First-principles data

When AlBN2 (space group P3m1) (-0.75% uniaxial strain along [1-100]) is calculated with DFT-PBE, the hole mass (harmonic mean over directions) is 0.818 m_e, the energy relative to the unstrained cell is 0.556 meV/atom and the uniaxial stress, positive in tension is -2.599 GPa.
When In2GaN3 (space group Immm) is calculated with DFT-PBEsol, the hole mass (harmonic mean over directions) is 0.638 m_e, the shear modulus (Hill average) is 109.7 GPa, the Young's modulus (Hill average) is 275.7 GPa, the Poisson's ratio (Hill average) is 0.256 and the longitudinal speed of sound in a polycrystal is 6.407 km/s.
When B3 beryllium sulfide is calculated with DFT-r2SCAN, the hole mass (harmonic mean over directions) is 0.467 m_e.
When ordered Ge0.5Si0.5C (space group P-4m2) (-0.5% uniaxial strain along [001]) is calculated with GFN1-xTB (tight binding), the hole mass (harmonic mean over directions) is 0.649 m_e, the energy relative to the unstrained cell is 0.204 meV/atom and the uniaxial stress, positive in tension is -1.122 GPa.
When BeZnS2 (space group P3m1) is calculated with PBEsol+D3(BJ), the hole mass (harmonic mean over directions) is 0.543 m_e.
When ordered Ge0.25Si0.75 (space group P3m1) is calculated with DFT-PBEsol (remark: doubtful: the gap is so narrow that the bands may be inverted), the hole mass (harmonic mean over directions) is 0.201 m_e.
We ran mBJ on Cd2BeSe3 (space group I-4m2) and found that its hole mass (harmonic mean over directions) is 0.430 m_e.
When ordered Mg0.5Zn0.5O (space group P4/mmm) (+4.5% shear strain between [001] and [100]) is calculated with AM05+U (remark: doubtful), the hole mass (harmonic mean over directions) is 0.802 m_e.
As measured, unstrained ZnS (zincblende, F-43m) has a hole mass of 0.59 m_e (300 K). We ran DFT-r2SCAN on zincblende zinc sulfide (space group F-43m) (+2% uniaxial strain along [110], other dimensions held) and found that its hole mass (harmonic mean over directions) is 0.401 m_e, its energy relative to the unstrained cell is 3.000 meV/atom and its uniaxial stress, positive in tension is 2.609 GPa.
When germanium carbide (space group R-3m) is calculated with DFT (LDA), the hole mass (harmonic mean over directions) is 0.308 m_e.
We ran rev-vdW-DF2 on ordered AlSe0.5S0.5 (space group R3m) and found that its hole mass (harmonic mean over directions) is 0.502 m_e, its shear modulus (Hill average) is 19.76 GPa, its Young's modulus (Hill average) is 49.23 GPa, its elastic constant C11 is 101.2 GPa and its elastic constant C12 is 26.74 GPa.
When antifluorite lithium telluride (+2.4% uniaxial strain along [111]) is calculated with DFT-PBEsol, the hole mass (harmonic mean over directions) is 0.455 m_e, the energy relative to the unstrained cell is 1.997 meV/atom and the uniaxial stress, positive in tension is 1.186 GPa.
When TiSiC2 (space group P-4m2) is calculated with DFT (LDA), the hole mass (harmonic mean over directions) is 1.152 m_e, the shear modulus (Hill average) is 58.41 GPa, the Young's modulus (Hill average) is 159.6 GPa, the elastic constant C11 is 373.4 GPa and the elastic constant C12 is 72.77 GPa.
As measured, ZnO (P63mc) has a hole mass of 0.59 m_e (overall value). We ran DFT (LDA) on wurtzite zinc oxide and found that its hole mass (harmonic mean over directions) is 0.439 m_e.
We ran vdW-DF-cx on calcite-type scandium borate (remark: doubtful) and found that its hole mass (harmonic mean over directions) is 1.701 m_e.
When wurtzite BeTe (space group P63mc) is calculated with PBE+D3(BJ), the hole mass (harmonic mean over directions) is 0.350 m_e.
When chalcopyrite Ga0.5Al0.5N is calculated with DFT (LDA), the hole mass (harmonic mean over directions) is 0.547 m_e.
We ran DFT-PBE on zincblende Si0.5Ge0.5 (-0.5% biaxial strain in the (001) plane) and found that its hole mass (harmonic mean over directions) is 0.153 m_e.
We ran SCAN on HfSiC2 (space group R3m) (+2.4% biaxial strain in the (0001) plane) (remark: doubtful) and found that its hole mass (harmonic mean over directions) is 1.042 m_e.
We ran PBEsol+D3 on sodium bromide (space group Fm-3m) (on the lattice of NaCl) and found that its hole mass (harmonic mean over directions) is 0.794 m_e.
When TiSnS4 (space group I-4) is calculated with DFT-PBEsol, the hole mass (harmonic mean over directions) is 0.773 m_e, the shear modulus (Hill average) is 9.98 GPa, the Young's modulus (Hill average) is 24.57 GPa, the elastic constant C11 is 22.91 GPa and the elastic constant C12 is 4.09 GPa.
We ran DFT-PBE on BaAlGeH (space group P3m1) (+2% biaxial strain in the (0001) plane, other dimensions held) (remark: doubtful) and found that its hole mass (harmonic mean over directions) is 0.544 m_e.
When SrAlGeH (space group P3m1) (+1% biaxial strain in the (0001) plane) is calculated with GLLB-SC, the hole mass (harmonic mean over directions) is 1.153 m_e.
We ran DFT (LDA) on rocksalt strontium oxide (remark: doubtful) and found that its hole mass (harmonic mean over directions) is 0.805 m_e.
We ran PBE+D3(BJ) on 2H-SnS2 (space group P-3m1) (+1.5% biaxial strain in the (0001) plane, other dimensions held) and found that its hole mass (harmonic mean over directions) is 0.465 m_e, its energy relative to the unstrained cell is 4.384 meV/atom and its mean in-plane stress, positive in tension is 2.214 GPa.
When ordered Sc0.5In0.5N (space group P4/mmm) (1 + 1 superlattice) is calculated with DFT-PBE (remark: doubtful), the hole mass (harmonic mean over directions) is 0.526 m_e.
We ran TPSS on ordered Ga0.5Al0.5P (space group R3m) and found that its hole mass (harmonic mean over directions) is 0.272 m_e.
We ran DFT-PBEsol on K3AgBr4 (space group Pm-3m) (remark: doubtful) and found that its hole mass (harmonic mean over directions) is 0.843 m_e.
We ran WC on 2H-aluminum nitride (-2% biaxial strain in the (0001) plane) and found that its hole mass (harmonic mean over directions) is 0.885 m_e.
When InAl2BN4 (space group P-42m) (+1% uniaxial strain along [001]) is calculated with DFT-PBEsol, the hole mass (harmonic mean over directions) is 0.528 m_e, the shear modulus (Hill average) is 116.8 GPa, the Young's modulus (Hill average) is 294.9 GPa, the elastic constant C11 is 311.0 GPa and the elastic constant C12 is 166.1 GPa.
When SnCN2 (space group R-3m) is calculated with DFT-r2SCAN, the hole mass (harmonic mean over directions) is 0.351 m_e.
We ran revTPSS on cooperite (platinum(II) sulfide) (-2.25% uniaxial strain along [001]) (remark: doubtful) and found that its hole mass (harmonic mean over directions) is 0.371 m_e.